{"formula": "CHCHCHC(CH)CHC on O/Ru(0001) at an O precoverage of 3.9 atoms/nm²", "case": "surface cell area 1.02 nm²", "xc": "optB88-vdW//rev-vdW-DF2", "remark": "the same calculation in rev-vdW-DF2 missed its lab check on clean surfaces; the layer rearranges into a higher form than its reference, and a lower one may exist", "formation energy ΔE_f with respect to gaseous CH₄ and H₂ [eV]": 7.14, "weakening of adsorption relative to the clean surface (positive if weaker) [eV]": 0.93}
{"formula": "adsorbed CH₃NH₂ on Mo(111)", "xc": "optB88-vdW//rev-vdW-DF2", "remark": "the same calculation in rev-vdW-DF2 missed its lab check on binding energies", "ΔG of adsorption at 200 °C and a pressure of 10 Pa, harmonic adsorbate model [eV]": -0.09, "ΔG of adsorption at 300 °C and a pressure of 10 Pa, harmonic adsorbate model [eV]": 0.14, "ΔG of adsorption at 400 °C and a pressure of 10 Pa, harmonic adsorbate model [eV]": 0.37}
{"formula": "rocksalt lead sulfide", "case": "tin substituting for lead", "xc": "DFT-HSE06", "remark": "a charge may not be stable; spin-orbit coupling matters here, and is left out; this method missed its lab check", "transition level ε(0/+2) measured from the VBM [eV]": 0.09, "transition level ε(0/+2) measured down from the CBM [eV]": 0.71}
{"formula": "decomposition of surface-bound Al(CH₃)₂ to surface-bound Al(CH₃) and CH₃ on aluminum-terminated RuAl(100)", "xc": "harmonic transition-state theory on RPBE//rev-vdW-DF2", "200 °C forward rate constant, log10(k/s⁻¹)": 5.5, "300 °C forward rate constant, log10(k/s⁻¹)": 6.7, "400 °C forward rate constant, log10(k/s⁻¹)": 7.6, "log10 of the site-normalized backward rate constant in s⁻¹ at unit coverages, 300 °C": 8.5}
{"formula": "loss of one H atom from adsorbed Ti(NH₂)Cl₃ to the N/Ti-terminated TiN(100) surface, leaving Ti(NH)Cl₃* and H*", "xc": "RPBE//rev-vdW-DF2", "barrier height from the adsorbed reactant to the transition state [eV]": 1.47}
{"formula": "Si-Si bond cleavage in Si(SiH₃)F₂-SiH₃ (a cluster model of silicon) by HCl in aqueous solution", "case": "explicit solvation by 3 extra waters, 1 molar etchant in preassociated form, associative channel, distinct from the lowest channel identified", "xc": "r²SCAN-D4/SMD//B3LYP-D4", "remark": "this method missed its lab check; rough, as a constrained structure stands in for a saddle", "Gibbs free energy barrier at 25 °C (largest rise from the reactants or any preceding minimum) [kJ mol⁻¹]": 123.4}
{"formula": "amorphous silicon oxycarbide with 9% C and no H (modelled as Si42C10O64)", "case": "reaction Si-C + HF → Si-F + H-C of one molecule with one Si-C bond, lowest found in a search over such bonds", "xc": "r²SCAN on r²SCAN+rVV10 geometries", "remark": "the same calculation in r2SCAN+rVV10 missed its lab check on reaction energies; the glass is a bond-switching model", "ΔE_r with respect to the isolated gas molecule and the empty glass host (exothermic if < 0) [eV]": -2.48}
{"formula": "MoP4", "sg": "C2/c", "xc": "rev-vdW-DF2", "remark": "not checked against measurements", "formation free energy at 200 °C with harmonic phonons, referenced to solid Mo and black phosphorus [eV per atom]": -0.334, "formation free energy at 300 °C with harmonic phonons, referenced to solid Mo and black phosphorus [eV per atom]": -0.328, "formation free energy at 400 °C with harmonic phonons, referenced to solid Mo and black phosphorus [eV per atom]": -0.322}